{"formula": "Sb impurity at the bcc-Mo Σ19(116)[1-10] STGB", "case": "replacing the least crowded molybdenum atom, one solute atom for every 0.61 nm²", "xc": "r2SCAN", "remark": "this method missed its lab check", "E_seg relative to a substitutional site in bulk Mo (negative if bound) [eV]": -1.17}